MnP-type WP, -1% axial strain in the [100] direction | DFT-LDA | density of states within about 0.2 eV of the Fermi level 0.406 states/eV per atom
tetragonal PbInNaO4 [I-4] | SevenNet-l3i5+D3(BJ) (machine-learned potential) | lowest optical phonon at the zone centre (negative if imaginary) 105.6 cm⁻¹
CdS [R3m] | r2SCAN+D4 | static dielectric constant 9 [experimental value: CdS (P63mc): static permittivity 8.9 (300 K)]
hexagonal ordered GaTe0.5S0.5 [P6_3mc], under biaxial strain of +1.6% in the (0001) plane | DFT-LDA | volume 25 Å³/atom